Simulation summary

Task: estimate the LAK ΔSCF on r2SCAN geometries result for an O atom (of a hydroxyl; neighbours In at 2.16 Å (which has 5 O), In at 2.36 Å (7 O), In at 2.47 Å (6 O); H at 0.979 Å; 0.98 Å from the defect) at interstitial H (charge +1; as a hydroxyl; nearest metals In at 2.7 Å, In at 2.7 Å, In at 2.8 Å, In at 2.9 Å and In at 3.0 Å) in indium gallium oxide (amorphous, 3 In per 1 Ga) (remark: a learned potential made the glass; includes a lasting rearrangement of the glass; without the cell's charged background, about 0.2 eV higher per unit of positive charge).
Answer: O 1s binding energy relative to the average for oxygen in the defect-free film 1.48 eV

Q: What does PBEsol ΔSCF on HSE06 geometries give for an O atom (bonded to 3 Zn at 1.91 to 2.21 Å and 1 In at 2.17 Å; 3.7 Å from the defect's centre; 2.8 Å into the amorphous InGaZn4O7 from the interface) at an O vacancy with added 2 H (charge +2; 1.4 Å into the amorphous InGaZn4O7 from the interface) in a stack of a-HfO2/a-InGaZn4O7 stack (remark: atoms' shifts narrowly missed their lab check; one small model of the interface; includes a wider rearrangement of the stack; atoms move off their sites)?
A: The O 1s XPS peak shift toward higher binding energy from the average position inside the amorphous InGaZn4O7 before the defect is introduced is -0.29 eV, the initial-state part of ΔEB(O 1s) w.r.t. the mean EB of interior sites in amorphous InGaZn4O7 with the defect absent is -0.27 eV and the final-state shift ΔEFS(O 1s) vs. the mean line inside a-InGaZn4O7 without the defect is -0.02 eV.

Task: estimate the PBEsol ΔSCF on HSE06+D3(BJ) geometries result for an O atom (bonded to 2 Al at 1.68 to 1.72 Å with an angle of 116°; 0.0 Å from the defect's centre; 1.5 Å into the amorphous Al2O3 from the interface) at an O dangling bond (backed by two Al) (charge -1; 1.5 Å into the amorphous Al2O3 from the interface) in a stack of a-Al2O3/1L-WSe2 heterostructure (remark: atoms' shifts narrowly missed their lab check; one small model of the interface).
Answer: XPS binding-energy shift of O 1s from the same atom's defect-free value -3.73 eV, initial-state O 1s binding energy shift relative to the same atom in the defect-free structure -3.24 eV and final-state (screening) contribution to the O 1s binding energy shift relative to the same atom in the defect-free structure -0.49 eV

Task: estimate the HSE06 ΔSCF on r2SCAN geometries result for Re_Mg in MgO (magnesium monoxide) (space group Fm-3m) (charge -1, atom: O with 5 Mg at 1.98 to 2.08 Å and 1 Re at 2.26 Å, 2.3 Å from the defect) (remark: such values missed their lab check).
Answer: ΔBE(O 1s) vs. defect-free bulk -0.54 eV

Task: estimate the PBEsol ΔSCF on r2SCAN geometries result for a vacancy of O next to interstitial H in cubic Sc2O3 (space group Ia-3) (charge +1, atom: O with 4 Sc at 2.02 to 2.18 Å, 4.2 Å from the defect) (remark: such values missed their lab check; the H fills the vacancy).
Answer: ΔBE(O 1s) vs. defect-free bulk 0.38 eV

Task: estimate the r2SCAN ΔSCF on HSE06+D3(BJ) geometries result for an O atom (bonded to 1 H at 0.97 Å and 2 Hf at 2.11 to 2.16 Å; bonded to the added H; 0.8 Å into the amorphous HfO2 from the interface) at a Se vacancy with added 2 H (charge +2; 1.3 Å into the monolayer WSe2 from the interface) in a stack of a-HfO2/1L-WSe2 heterostructure (remark: atoms' shifts narrowly missed their lab check; one small model of the interface).
Answer: O 1s XPS peak shift toward higher binding energy from the average position inside the amorphous HfO2 before the defect is introduced 1.76 eV

Q: What does HSE06 ΔSCF give for an O atom (bonded to 2 Ga at 1.90 to 1.94 Å, 1 In at 2.17 Å and 1 Zn at 2.28 Å; 2.9 Å from the defect's centre; 1.7 Å into the amorphous InGaZnO4 from the interface) at an O vacancy with added N (charge -1; 2.2 Å into the amorphous InGaZnO4 from the interface) in a stack of model 2 of the amorphous SiO2/amorphous InGaZnO4 heterostructure (remark: atoms' shifts narrowly missed their lab check; one small model of the interface; includes a wider rearrangement of the stack)?
A: The O 1s XPS peak shift toward higher binding energy from the average position inside the amorphous InGaZnO4 before the defect is introduced is -0.18 eV.

Task: estimate the LAK ΔSCF on r2SCAN geometries result for an O atom (neighbours Ga at 1.87 Å (which has 4 O), Ga at 1.96 Å (5 O), Ga at 2.00 Å (4 O), Ga at 2.25 Å (5 O); 2.92 Å from the defect) at an O vacancy (charge +2; the missing O was bonded to 3 Ga; nearest metals Ga at 2.3 Å, Ga at 2.3 Å, Ga at 2.9 Å, Ga at 3.0 Å and Zn at 3.3 Å) in amorphous Ga-Zn oxide (Ga:Zn = 5:1) (remark: not checked against measurements; a learned potential made the glass; includes a lasting rearrangement of the glass; without the cell's charged background, about 0.2 eV higher per unit of positive charge).
Answer: O 1s binding energy relative to the average for oxygen in the defect-free film 0.77 eV

Task: estimate the r2SCAN ΔSCF on HSE06 geometries result for an O atom (bonded to 1 H at 0.98 Å and 2 Ge at 1.89 to 2.04 Å; bonded to the added H; 0.5 Å into the amorphous GeO2 from the interface) at interstitial H (charge +1; 0.1 Å into the amorphous GeO2 from the interface) in a stack of (001)Ge/GeO2 structure (remark: atoms' shifts narrowly missed their lab check; one small model of the interface).
Answer: XPS binding-energy shift of O 1s from the same atom's defect-free value 2.38 eV

Task: estimate the PBEsol ΔSCF on HSE06 geometries result for an O atom (bonded to 3 Al at 1.78 to 1.88 Å; 2.5 Å from the defect's centre; 3.1 Å into the amorphous Al2O3 from the interface) at an O vacancy (charge 0; 3.7 Å into the amorphous Al2O3 from the interface) in a stack of a-Al2O3/a-SiO2 stack (remark: atoms' shifts narrowly missed their lab check; one small model of the interface).
Answer: XPS binding-energy shift of O 1s from the same atom's defect-free value -0.02 eV, initial-state O 1s binding energy shift relative to the same atom in the defect-free structure 0.16 eV and final-state (screening) contribution to the O 1s binding energy shift relative to the same atom in the defect-free structure -0.18 eV

Task: estimate the LAK ΔSCF on r2SCAN geometries result for an O atom (neighbours Ga at 1.84 Å (which has 5 O), Ga at 1.85 Å (4 O), In at 2.15 Å (6 O)) in amorphous In-Ga oxide (In:Ga = 1:2) (defect-free, quenched sample 7) (remark: not checked against measurements; a learned potential made the glass).
Answer: O 1s binding energy relative to the average for oxygen in the defect-free film -0.06 eV

Q: What does HSE06 ΔSCF give for an O atom (bonded to 1 H at 1.00 Å and 2 Al at 1.76 to 1.80 Å; bonded to the added H; 1.2 Å into the amorphous Al2O3 from the interface) at an O vacancy with added H (charge +3; 1.6 Å into the amorphous Al2O3 from the interface) in a stack of amorphous Al2O3 on β-Ga2O3(-201) (remark: atoms' shifts narrowly missed their lab check; one small model of the interface; the glass has partly ordered; includes a wider rearrangement of the stack; atoms move off their sites; the passivant doesn't stay bonded at the defect; includes this model's interface dipole)?
A: The O 1s XPS binding-energy shift relative to the mean peak position in defect-free β-Ga2O3 is 2.68 eV.

Task: estimate the HSE06 ΔSCF on r2SCAN geometries result for an O atom (of a hydroxyl; neighbours In at 2.24 Å (which has 5 O), In at 2.29 Å (6 O), In at 2.37 Å (6 O); H at 0.982 Å; 0.98 Å from the defect) at interstitial H (charge -1; as a hydroxyl; nearest metals In at 2.4 Å, In at 2.5 Å, In at 2.5 Å, In at 2.9 Å and Ga at 3.2 Å) in indium gallium oxide (amorphous, 2 In per 1 Ga) (remark: a learned potential made the glass; it may ionize in a larger cell; metals trap two of the electrons, and in HSE06 such forms are almost never as stable as charge +1; includes a lasting rearrangement of the glass; without the cell's charged background, about 0.2 eV higher per unit of positive charge).
Answer: O 1s binding energy relative to the average for oxygen in the defect-free film 0.55 eV

Q: What does HSE06 ΔSCF on r2SCAN geometries give for an O atom (of a hydroxyl; neighbours In at 2.14 Å (which has 5 O), In at 2.19 Å (5 O), In at 2.34 Å (5 O); H at 1.020 Å; 1.02 Å from the defect) at interstitial H (charge -1; as a hydroxyl; nearest metals Ga at 2.5 Å, In at 2.5 Å, In at 2.7 Å, In at 2.7 Å and In at 2.8 Å) in indium gallium oxide (amorphous, 1 In per 1 Ga) (remark: a learned potential made the glass; it may ionize in a larger cell; metals trap two of the electrons, and in HSE06 such forms are almost never as stable as charge +1; includes a lasting rearrangement of the glass; without the cell's charged background, about 0.2 eV higher per unit of positive charge)?
A: The O 1s binding energy relative to the average for oxygen in the defect-free film is 0.98 eV.

Task: estimate the PBEsol ΔSCF on r2SCAN geometries result for the Ti_Zr–O_i complex in baddeleyite (zirconium oxide) (charge -2, atom: O with 3 Zr at 2.07 to 2.20 Å and 5 O at 2.38 to 2.63 Å, part of the defect) (remark: such values missed their lab check).
Answer: ΔEB(O 1s) relative to the perfect-crystal O site average -1.23 eV

Q: What does HSE06 ΔSCF on r2SCAN+rVV10 geometries give for an O atom (in C4FeO4; bonded to C; O-C 1.15 Å; one of 2 alike) of the adsorbed product of the step Fe(CO)5 → Fe(CO)4* + CO on α-cristobalite SiO2(101) with 4.9 single silanols per nm² (coverage 0.61 per nm²) (remark: not checked against measurements; the product may have lower forms; less sure, as electrons probably drifted into a level that the hole pulls down)?
A: The O 1s chemical shift referenced to gas-phase Fe(CO)5, mean of 5 O bonded to C is -1.51 eV.